compound	system	functional	remark	result
gas-phase oxidative addition Rh(MeCp) + NH3 → RhH(MeCp)(NH2)	-	ωB97M-V//ωB97X-D3(BJ)	-	Eckart tunneling coefficient at the highest-lying TS of the triplet channel at 100 °C 2.2; Eckart tunneling coefficient at the highest-lying TS of the triplet channel at 200 °C 1.6; Eckart tunneling coefficient at the highest-lying TS of the triplet channel at 300 °C 1.4; Eckart tunneling coefficient at the highest-lying TS of the triplet channel at 400 °C 1.3
exchange reaction WCl$_6$(g) + AlH$_3$(g) → WHCl$_5$(g) + AlH$_2$Cl(g)	-	ωB97M-V//ωB97X-D3(BJ)	-	κ$_{Eck}$ at 100 °C for the highest-lying TS 1; κ$_{Eck}$ at 200 °C for the highest-lying TS 1; κ$_{Eck}$ at 300 °C for the highest-lying TS 1; κ$_{Eck}$ at 400 °C for the highest-lying TS 1
gas-phase oxidative addition Rh(C2H4)Cp + H2O → RhH(C2H4)Cp(OH)	-	ωB97M-V//ωB97X-D3(BJ)	-	κ$_{Eck}$ at 100 °C for the highest-lying TS 2.2; κ$_{Eck}$ at 200 °C for the highest-lying TS 1.6; κ$_{Eck}$ at 300 °C for the highest-lying TS 1.4; κ$_{Eck}$ at 400 °C for the highest-lying TS 1.3
gas-phase reaction Si(CH3)3(OCH3) + Si(NH2)4 → Si(CH3)3(NH2) + Si(NH2)3(OCH3)	second reactant: a molecular model of an amino group; surface modeled: silicon nitride	ωB97M-V//ωB97X-D3(BJ)	-	κ$_{Eck}$ at 100 °C for the highest-lying TS 1; κ$_{Eck}$ at 200 °C for the highest-lying TS 1; κ$_{Eck}$ at 300 °C for the highest-lying TS 1; κ$_{Eck}$ at 400 °C for the highest-lying TS 1
oxidative-addition channel of the gas-phase Ir(acac)(CO) + CH$_4$ reaction leading to IrH(acac)(CH$_3$)(CO)	acac: acetylacetonate	ωB97M-V//ωB97X-D3(BJ)	-	κ$_{Eck}$ at 100 °C for the highest-lying TS 1; κ$_{Eck}$ at 200 °C for the highest-lying TS 1; κ$_{Eck}$ at 300 °C for the highest-lying TS 1; κ$_{Eck}$ at 400 °C for the highest-lying TS 1
gas-phase reaction Si(CH3)2(N(CH3)2)2 + Si(O)(OSiH3)3 → Si(CH2)(CH3)(N(CH3)2)2 + Si(OH)(OSiH3)3	second reactant: a molecular model of a non-bridging oxygen, which is an Si-O radical; surface modeled: silica	ωB97M-V//ωB97X-D3(BJ)	-	κ$_{Eck}$ at 100 °C for the highest-lying TS 1; κ$_{Eck}$ at 200 °C for the highest-lying TS 1; κ$_{Eck}$ at 300 °C for the highest-lying TS 1; κ$_{Eck}$ at 400 °C for the highest-lying TS 1
formation of MoF$_4$ and CO$_2$ from MoOF$_4$ and CO by gas-phase O-atom transfer	-	ωB97M-V//ωB97X-D3(BJ)	spin-contaminated	Eckart tunnelling factor κ for the highest singlet-path TS at 100 °C 1.5; Eckart tunnelling factor κ for the highest singlet-path TS at 200 °C 1.3; Eckart tunnelling factor κ for the highest singlet-path TS at 300 °C 1.2; Eckart tunnelling factor κ for the highest singlet-path TS at 400 °C 1.1
gas-phase abstraction pathway from SiH$_2$Cl$_2$ + CH$_3$ to SiH$_2$Cl + CH$_3$Cl	-	ωB97M-V//ωB97X-D3(BJ)	-	κ$_{Eck}$ at 100 °C for the highest-lying TS 1.1; κ$_{Eck}$ at 200 °C for the highest-lying TS 1.1; κ$_{Eck}$ at 300 °C for the highest-lying TS 1.1; κ$_{Eck}$ at 400 °C for the highest-lying TS 1
the gas-phase protolysis Pt(CH3)3Cp + HCOOH → Pt(HCOO)(CH3)2Cp + CH4	-	ωB97M-V//ωB97X-D3(BJ)	-	κ$_{Eck}$ at 100 °C for the highest-lying TS 4.3; κ$_{Eck}$ at 200 °C for the highest-lying TS 2.2; κ$_{Eck}$ at 300 °C for the highest-lying TS 1.7; κ$_{Eck}$ at 400 °C for the highest-lying TS 1.5
gas-phase reaction Ru(C2H5)Cp(CO) + Si(OH)3(Si(OH)3) → Ru(Si(OH)3)2(C2H5)Cp(CO)	second reactant: a molecular model of an oxygen vacancy, which is an Si-Si bond; surface modeled: silica	ωB97M-V//ωB97X-D3(BJ)	-	κ$_{Eck}$ at 100 °C for the highest-lying TS 1; κ$_{Eck}$ at 200 °C for the highest-lying TS 1; κ$_{Eck}$ at 300 °C for the highest-lying TS 1; κ$_{Eck}$ at 400 °C for the highest-lying TS 1
gas-phase reaction SiCl3(CH2CH2CH3) + Si(OH)2(OSiH3)2 → Si(OH)(OSiH3)2(OSiCl2(CH2CH2CH3)) + HCl	second reactant: a molecular model of a geminal silanol; surface modeled: silica	ωB97M-V//ωB97X-D3(BJ)	-	κ$_{Eck}$ at 100 °C for the highest-lying TS 1; κ$_{Eck}$ at 200 °C for the highest-lying TS 1; κ$_{Eck}$ at 300 °C for the highest-lying TS 1; κ$_{Eck}$ at 400 °C for the highest-lying TS 1
addition reaction MoO$_2$I$_2$ + HCl → MoO(OH)ClI$_2$ in the gas phase	-	ωB97M-V//ωB97X-D3(BJ)	-	κ$_{Eck}$ at 100 °C for the highest-lying TS 2; κ$_{Eck}$ at 200 °C for the highest-lying TS 1.5; κ$_{Eck}$ at 300 °C for the highest-lying TS 1.3; κ$_{Eck}$ at 400 °C for the highest-lying TS 1.2
the gas-phase ligand exchange SiH2Cl2 + SiH2Cl2 → SiHCl3 + SiH3Cl	-	ωB97M-V//ωB97X-D3(BJ)	-	κ$_{Eck}$ at 100 °C for the highest-lying TS 1; κ$_{Eck}$ at 200 °C for the highest-lying TS 1; κ$_{Eck}$ at 300 °C for the highest-lying TS 1; κ$_{Eck}$ at 400 °C for the highest-lying TS 1
gas-phase ligand exchange Rh(CH2CHCHCH2)Cp + AlCl3 → Rh(CH2CHCHCH2)Cl + AlCpCl2	-	ωB97M-V//ωB97X-D3(BJ)	-	κ$_{Eck}$ at 100 °C for the highest-lying TS 1; κ$_{Eck}$ at 200 °C for the highest-lying TS 1; κ$_{Eck}$ at 300 °C for the highest-lying TS 1; κ$_{Eck}$ at 400 °C for the highest-lying TS 1
gas-phase reaction TiF$_4$ + H$_2$O$_2$ → Ti(OOH)F$_3$ + HF	-	ωB97M-V//ωB97X-D3(BJ)	-	κ$_{Eck}$ at 100 °C for the highest-lying TS 1.2; κ$_{Eck}$ at 200 °C for the highest-lying TS 1.1; κ$_{Eck}$ at 300 °C for the highest-lying TS 1.1; κ$_{Eck}$ at 400 °C for the highest-lying TS 1.1
homogeneous gas-phase silylation step InCl$_3$ + SiHCl$_3$ → In(SiCl$_3$)Cl$_2$ + HCl	-	ωB97M-V//ωB97X-D3(BJ)	-	κ$_{Eck}$ at 100 °C for the highest-lying TS 2.5; κ$_{Eck}$ at 200 °C for the highest-lying TS 1.7; κ$_{Eck}$ at 300 °C for the highest-lying TS 1.4; κ$_{Eck}$ at 400 °C for the highest-lying TS 1.3
addition reaction MoO$_2$I$_2$ + HI → MoO(OH)I$_3$ in the gas phase	-	ωB97M-V//ωB97X-D3(BJ)	-	κ$_{Eck}$ at 100 °C for the highest-lying TS 2.7; κ$_{Eck}$ at 200 °C for the highest-lying TS 1.8; κ$_{Eck}$ at 300 °C for the highest-lying TS 1.5; κ$_{Eck}$ at 400 °C for the highest-lying TS 1.3
gas-phase abstraction pathway from WF$_6$ + SiH$_3$ to WF$_5$ + SiH$_3$F	-	ωB97M-V//ωB97X-D3(BJ)	-	κ$_{Eck}$ at 100 °C for the highest-lying TS 1; κ$_{Eck}$ at 200 °C for the highest-lying TS 1; κ$_{Eck}$ at 300 °C for the highest-lying TS 1; κ$_{Eck}$ at 400 °C for the highest-lying TS 1
exchange reaction RhCl(CO)$_2$(g) + SiH(CH$_3$)$_3$(g) → RhH(CO)$_2$(g) + SiCl(CH$_3$)$_3$(g)	-	ωB97M-V//ωB97X-D3(BJ)	-	κ$_{Eck}$ at 100 °C for the highest-lying TS 1; κ$_{Eck}$ at 200 °C for the highest-lying TS 1; κ$_{Eck}$ at 300 °C for the highest-lying TS 1; κ$_{Eck}$ at 400 °C for the highest-lying TS 1
the gas-phase abstraction Ru(cymene)(chd) + H → Ru(cyclo[C(C(CH3)2)CHCHC(CH3)CHCH])(chd) + H2	chd: 1,3-cyclohexadiene, cymene: p-cymene	ωB97M-V//ωB97X-D3(BJ)	-	κ$_{Eck}$ at 100 °C for the highest-lying TS 2.7; κ$_{Eck}$ at 200 °C for the highest-lying TS 1.9; κ$_{Eck}$ at 300 °C for the highest-lying TS 1.5; κ$_{Eck}$ at 400 °C for the highest-lying TS 1.4
gas-phase reaction HfCp2Cl2 + Si(OH)2(OSiH3)2 → Hf(OSi(OH)(OSiH3)2)CpCl2 + CpH	second reactant: a molecular model of a geminal silanol; surface modeled: silica	ωB97M-V//ωB97X-D3(BJ)	-	κ$_{Eck}$ at 100 °C for the highest-lying TS 3; κ$_{Eck}$ at 200 °C for the highest-lying TS 1.9; κ$_{Eck}$ at 300 °C for the highest-lying TS 1.6; κ$_{Eck}$ at 400 °C for the highest-lying TS 1.4
formation of MoOCl$_3$ and HCl from MoOCl$_4$ and a free H atom via gas-phase abstraction	-	ωB97M-V//ωB97X-D3(BJ)	-	κ$_{Eck}$ at 100 °C for the highest-lying TS 1.1; κ$_{Eck}$ at 200 °C for the highest-lying TS 1.1; κ$_{Eck}$ at 300 °C for the highest-lying TS 1; κ$_{Eck}$ at 400 °C for the highest-lying TS 1
the gas-phase protolysis SiH2I2 + HCOOH → SiH2IOCHO + HI	-	ωB97M-V//ωB97X-D3(BJ)	-	κ$_{Eck}$ at 100 °C for the highest-lying TS 1; κ$_{Eck}$ at 200 °C for the highest-lying TS 1; κ$_{Eck}$ at 300 °C for the highest-lying TS 1; κ$_{Eck}$ at 400 °C for the highest-lying TS 1
gas-phase oxidative addition of H$_2$O to NiCl$_2$ to form NiH(OH)Cl$_2$	-	ωB97M-V//ωB97X-D3(BJ)	-	Eckart tunneling coefficient at the highest-lying TS of the triplet channel at 100 °C 1.4; Eckart tunneling coefficient at the highest-lying TS of the triplet channel at 200 °C 1.2; Eckart tunneling coefficient at the highest-lying TS of the triplet channel at 300 °C 1.1; Eckart tunneling coefficient at the highest-lying TS of the triplet channel at 400 °C 1.1
gas-phase reaction Mo(CO)5 + Si(NH2)(OSiH3)3 → MoH(NHSi(OSiH3)3)(CO)5	second reactant: a molecular model of an amino group on oxide; surface modeled: silicon oxynitride	ωB97M-V//ωB97X-D3(BJ)	-	κ$_{Eck}$ at 100 °C for the highest-lying TS 2.3; κ$_{Eck}$ at 200 °C for the highest-lying TS 1.6; κ$_{Eck}$ at 300 °C for the highest-lying TS 1.4; κ$_{Eck}$ at 400 °C for the highest-lying TS 1.3
gas-phase reaction Hf(CH3O)(MeCp)2(CH3) + Si(NH2)4 → Hf(NHSi(NH2)3)(CH3O)(MeCp)(CH3) + MeCpH	second reactant: a molecular model of an amino group; surface modeled: silicon nitride; MeCpH: 1-methylcyclopentadiene	ωB97M-V//ωB97X-D3(BJ)	another of the model's groups binds in the highest saddle, which may lie too low	κ$_{Eck}$ at 100 °C for the highest-lying TS 5.3; κ$_{Eck}$ at 200 °C for the highest-lying TS 2.6; κ$_{Eck}$ at 300 °C for the highest-lying TS 1.9; κ$_{Eck}$ at 400 °C for the highest-lying TS 1.6
gas-phase reaction CH3CH2OH + cyclo[NHSiH2NHSiH2] → CH3CH2OSiH2NHSiH2NH2	second reactant: a molecular model of a silazane ring of two Si; surface modeled: silicon nitride	ωB97M-V//ωB97X-D3(BJ)	-	κ$_{Eck}$ at 100 °C for the highest-lying TS 1.2; κ$_{Eck}$ at 200 °C for the highest-lying TS 1.1; κ$_{Eck}$ at 300 °C for the highest-lying TS 1.1; κ$_{Eck}$ at 400 °C for the highest-lying TS 1.1
gas-phase reaction AlH(CH$_3$)$_2$ + CH$_3$OH → Al(CH$_3$O)(CH$_3$)$_2$ + H$_2$	-	ωB97M-V//ωB97X-D3(BJ)	-	κ$_{Eck}$ at 100 °C for the highest-lying TS 1; κ$_{Eck}$ at 200 °C for the highest-lying TS 1; κ$_{Eck}$ at 300 °C for the highest-lying TS 1; κ$_{Eck}$ at 400 °C for the highest-lying TS 1
exchange reaction TaF$_5$(g) + SiCl$_4$(g) → TaClF$_4$(g) + SiCl$_3$F(g)	-	ωB97M-V//ωB97X-D3(BJ)	-	κ$_{Eck}$ at 100 °C for the highest-lying TS 1; κ$_{Eck}$ at 200 °C for the highest-lying TS 1; κ$_{Eck}$ at 300 °C for the highest-lying TS 1; κ$_{Eck}$ at 400 °C for the highest-lying TS 1
addition reaction MoO$_2$Cl$_2$ + H$_2$O → MoO(OH)$_2$Cl$_2$ in the gas phase	-	ωB97M-V//ωB97X-D3(BJ)	-	κ$_{Eck}$ at 100 °C for the highest-lying TS 5; κ$_{Eck}$ at 200 °C for the highest-lying TS 2.5; κ$_{Eck}$ at 300 °C for the highest-lying TS 1.8; κ$_{Eck}$ at 400 °C for the highest-lying TS 1.5
exchange reaction IrCl(CO)$_3$(g) + Zn(C$_2$H$_5$)$_2$(g) → Ir(C$_2$H$_5$)(CO)$_3$(g) + Zn(C$_2$H$_5$)Cl(g)	-	ωB97M-V//ωB97X-D3(BJ)	-	κ$_{Eck}$ at 100 °C for the highest-lying TS 1; κ$_{Eck}$ at 200 °C for the highest-lying TS 1; κ$_{Eck}$ at 300 °C for the highest-lying TS 1; κ$_{Eck}$ at 400 °C for the highest-lying TS 1
exchange reaction Pt(CH$_2$CHCH$_2$)$_2$(g) + Zn(C$_2$H$_5$)$_2$(g) → Pt(CH$_2$CHCH$_2$)(C$_2$H$_5$)(g) + Zn(CH$_2$CHCH$_2$)(C$_2$H$_5$)(g)	-	ωB97M-V//ωB97X-D3(BJ)	-	κ$_{Eck}$ at 100 °C for the highest-lying TS 1; κ$_{Eck}$ at 200 °C for the highest-lying TS 1; κ$_{Eck}$ at 300 °C for the highest-lying TS 1; κ$_{Eck}$ at 400 °C for the highest-lying TS 1